When InGa3N4 [P-4m2] (+1.2% biaxial strain in the (001) plane) is calculated with SevenNet-l3i5 (machine-learned potential), the volume is 12.9 Å3/atom.